DFT results

Pnma SrCO3(100) on P-3m1 HfSe2(0001) was studied in r2SCAN+rVV10 with HSE06 band edges, where its valence band discontinuity ΔE_v (positive if higher in SrCO3) equals -1.23 eV and its conduction band discontinuity ΔE_c (positive if higher in SrCO3) equals 4.17 eV.

Within r2SCAN+rVV10 with HSE06 band edges, cubic CuBr(100) covered by tetragonal AlGaAs2(001) [zincblende (100)], coincidence cell 2 (remark: not checked against measurements) is found to have a valence band discontinuity ΔE_v (positive if higher in AlGaAs2) of 0.04 eV and a conduction band discontinuity ΔE_c (positive if higher in AlGaAs2) of -0.40 eV.